- MgFeCrO4 (space group Imma): r²SCAN Θ_CW -217 K